DFT results

PBE0 predicts that ordered In0.5Al0.25Ga0.25P (Cm) (remark: doubtful: it includes the strain energy of another functional's geometry) has a mixing energy relative to InGaP2 and InAlP2 in the Cm structure of 0.741 meV atom⁻¹.